crystal  space group  case  theory  volumetric mass density [g cm⁻³]  average distance from each atom to its closest neighbor [Å]  smallest first-neighbour distance of cadmium [Å]  distance from Cd to its farthest first-shell neighbor [Å]  strain along the (001) plane normal [%]
CdPb3Te4  Pm-3m  +0.8% biaxial strain in the (001) plane  PBEsol  7.991  3.166  3.166  3.195  -0.123